DFT results

wurtzite AlN (space group P63mc), Mg on Al's site next to Mg on Al's site, charge +1, spin 3/2, about C1 symmetry, nucleus: N with 3 Al at 1.90 to 1.94 Å and 1 Mg at 2.13 Å, 3.46 Å from the atom with the most spin / HSE / isotropic ¹⁴N hyperfine coupling a 5.23 MHz / axial ¹⁴N hyperfine coupling b (A∥ = a + 2b) 10.3 MHz / quadrupole coupling eQVzz/h of ¹⁴N 5.22 MHz / field-gradient asymmetry η 0.00 / net spin on the atom (in its Voronoi cell) 0.653 electrons / net s spin on the atom (in its PAW sphere) 0.014 electrons